Compound, Case, Functional, Remark, "ΔE_f of the most stable configuration among the sites, q = +1 [eV]", "Minimum E_form over sites (q = -1, non-hydride structures omitted at q = -1) [eV]"
interstitial hydrogen in amorphous InGaZnO₄, "168-atom model no. 1, E_F = E_CBM, chemical potential from ½H₂", HSE06 (relaxed in HSE06), a learned potential made the glass; not checked against measurements, -1.05, 0.49